Simulation summary

Calculations on the reaction O-SiMe3* + MgCp2 → O-Mg(C5H5)* + Si(C5H5)Me3 (inhibitor's displacement; following O-H* + SiMe3(NMe2) → O-SiMe3* + HNMe2; the grafted Si is bonded to one O of the surface) on α-cristobalite SiO2(101) with 4.9 single silanols per nm² (1.63 nm² cell) with r²SCAN+rVV10 (remark: not checked against measurements) yield an activation energy with respect to the adsorbed reactant of 2.37 eV, a TS energy vs. separated reactants of 1.50 eV, an energy barrier of the reverse surface reaction, from adsorbed products of 1.73 eV and an overall energy barrier including desorption (largest rise from any state to a later one) of 2.37 eV.
With RPBE//r²SCAN+rVV10, we obtain for the etch step (*O)2(*SiH)SiF + HF(g) + H2O(g) → (*O)2SiF2 + *SiH2 + H2O(g) (HF breaking the Si-Si dimer bond, with H2O as the proton's relay; O inserted in two of its back bonds) on Si(100)-(2×1), with one H on each dimer atom (1.18 nm² cell) (remark: r2SCAN+rVV10 missed its lab check on barriers) a reaction barrier with respect to the adsorbed reactant of 1.35 eV, an E_TS relative to the separated reactants of 1.13 eV and a transition-state energy relative to the adsorbed products of 2.47 eV.